DFT results

formula & space group & system & functional & average Fermi velocity [×10⁵ m/s] \\
\hline
HfIrSn & No. 189 & r2SCAN structure & hybrid DFT (HSE06) & 7.77 \\